W(110)/a-HfO2/W(110) stack with 6.2 extra O atoms per nm², O atom (bonded to 2 Hf at 2.10 to 2.25 Å and 2 W at 2.14 to 2.28 Å; 2.9 Å from the defect's centre; 1.7 Å into the amorphous HfO2 from the electrode's outer plane) at interstitial H (1.2 Å outside the electrode's outer plane) in a stack by PBEsol ΔSCF on r2SCAN geometries (remark: atoms' shifts narrowly missed their lab check; one small model of the interface; the stack has a lower, rebuilt form) → O 1s CLS vs. the same atom with the defect absent -0.24 eV, O 1s initial-state shift referenced to the same atom without the defect -0.43 eV, final-state component of the O 1s CLS vs. the same atom in the defect-free cell 0.19 eV
bare TiC(100), ordered monolayer of the phosphonic acid C4H11O3P (R-PO(OH)2 → RPO3H* + ½ H2, R = butyl), 3.57 molecules per nm², 1 per cell by rev-vdW-DF2 → gauche defect count of the molecular tails 0 per cell, average number of molecule–surface bonds 2 per molecule, bond length ⟨r(O_mol–Ti_surf)⟩ 2.05 angstrom
Sc-Al compound ScAl (No. 221), B interstitial, most stable site, B next to 2 Al and 4 Sc, B taken from α-rhombohedral B by r2SCAN+rVV10 on rescaled r2SCAN geometries (remark: not checked against measurements) → solution energy E_sol excluding zero-point energy 0.99 eV
Br-substituted hydroxylated hexagonal La2O3(0001) (rearranged OH termination, 2.5 OH replaced per nm²), 1.20 nm² cell by rev-vdW-DF2//r2SCAN+rVV10 (remark: a rebuilt layer, which a real surface needn't reach) → ΔE_vac vs. the unmodified surface (referenced to the potential deep in the slab) 1.24 eV